* ScGa2Al3N6 (P3m1): MACE-MPA-0 (machine-learned potential) (remark: without LO-TO splitting) top optical phonon 778 cm-1
* CoFe (Imma), +1.6% (001) biaxial strain: DFT-PBEsol longest distance from Co to its first shell of neighbours 2.829 Å, strain normal to the (001) plane -1.049 %
* TiS2 (P-3m1), +1% (0001) biaxial strain: GFN1-xTB (tight binding) (remark: doubtful: it relaxed to a cell whose proportions differ from the given one's by over 8%) density of states within about 0.2 eV of the Fermi level 0.398 states/eV per atom, mean Fermi velocity 0.988 10⁵ m/s, energy relative to the unstrained cell 1.514 meV/atom, mean in-plane stress, positive in tension 1.219 GPa
* InAlPSb (P3m1), -3% (11-20) biaxial strain: DFT-PBE density of states within about 0.2 eV of the Fermi level 0.092 states/eV per atom, energy relative to the unstrained cell 15.42 meV/atom, mean in-plane stress, positive in tension -2.858 GPa
* Sr3Zr2SnO9 (P4/mmm): DFT-PBE energy of formation -2.92 eV/atom
* TiSiC2 (R3m): AM05 energy of formation -0.05 eV/atom
* RbGeBr2I (P4/mmm), pressure: 2 GPa: DFT-HSE06 computed band gap 0.34 eV
* Zr2N2O (P21/m), +3% (001) biaxial strain: DFT-PBE volume 13.4 Å³/atom